Calculated properties

Crystal	Space group	System	Functional	Remark	Surface formation energy [J m⁻²]
(110)-oriented ZnAgAu2 surface	P4/mmm	thickness t = 6.3 Å	DFT (PBEsol)	-	1.1
(110)-oriented AuMn2Zr3 surface	P4/mmm	thickness t = 6.7 Å	HSE06 hybrid DFT	doubtful: it includes the strain energy of another functional's geometry	0.8